Crystal  System  Theory  Remark  Total energy referenced to the AbC AbC stacking order [meV per unit cell]  vdW gap d$_{vdW}$ (atomic plane to atomic plane) [Å]  Electrostatic potential step Δφ across the slab (vacuum above minus below) [mV]
parallel bilayer of MgCl2 on PtS2 with its upper layer shifted 5/6 of the cell's long diagonal from AbC CaB stacking  lateral sites named A, B, C from below, anions in upper case, cations in lower case, layers strained to a common in-plane lattice, AbC AbC at 1/3  r2SCAN+rVV10  not checked against measurements  34.88  3.481  87.8